Formula & Space group & Functional & Remark & Direction-averaged hole mass mh (harmonic mean) [m_e] \\
\hline
CaTiBr5 & C2/c & vdW-DF2 & doubtful & 3.810 \\